DFT results

Cu at the Σ13 (31-40) symmetric tilt grain boundary about [0001] in hcp Ru, most favorable segregation site, 1 solute per 0.83 nm² / DFT-r2SCAN / shortest Cu-Ru distance from the solute 2.41 Å / Bader charge of the Cu solute 0.01 e / Voronoi volume of the Cu solute 13.6 Å³